Formula & Case & Theory & Remark & Result \\
\hline
α-cristobalite SiO2(101) with 4.9 single silanols per nm² & etch step (*NH)(*O)2SiF + HF(g) + H2O(g) → (*NH)(*O)SiF2 + *OH + H2O(g) (HF breaking the Si-O back bond, with H2O as the proton's relay; NH in place of one of the site's O neighbours), 1.63 nm² cell & HSE06-D3(BJ)//r²SCAN+rVV10 with a ωB97M-V cluster correction & r2SCAN+rVV10 missed its lab check on barriers & activation barrier (from the adsorbed state) 1.35 eV; transition-state energy (relative to the separated reactants) 0.12 eV; reverse barrier (from the adsorbed products) 0.59 eV \\
Si(111) covered by 1 ML H (one per top Si atom) & etch step (*Si)2SiI2 + I(g) → (*Si)SiI3 + *Si• (I• breaking the Si-Si back bond; once the site has reacted with 1 HI), surface area of 1.15 nm² per cell & r²SCAN+rVV10 & this method missed its lab check on barriers; a barrierless path may exist; a lower path may exist; its electronic state is in doubt; semilocal DFT tends to lower or remove radicals' barriers; the path was followed in a higher electronic state & activation barrier (from the adsorbed state) 0.73 eV; reverse barrier 0.50 eV \\
otherwise H-covered 3C-SiC(001)-2×1 & reaction SiH3Cl(g) → SiH3* + Cl* (dissociative adsorption) at the two atoms of one dimer (bare Si and bare Si), 1.52 nm² cell & r²SCAN+rVV10 & this method missed its lab check on barriers; no saddle was found; the barrier from the intact adsorbed state is unknown & activation barrier (from the start of the path) 0.00 eV \\
Ge(111) covered by 1 ML H (one per top Ge atom) & etch step (*Ge)3Ge(NH2) + HF(g) → (*Ge)2GeF(NH2) + *GeH (HF breaking the Ge-Ge back bond), surface area of 1.25 nm² per cell & ωB97M-V//r²SCAN+rVV10 & r2SCAN+rVV10 missed its lab check on barriers; a higher saddle may lie on the way; a lower path may exist & activation barrier (from the adsorbed state) 2.48 eV; transition-state energy (relative to the separated reactants) 1.88 eV; reverse barrier 1.49 eV \\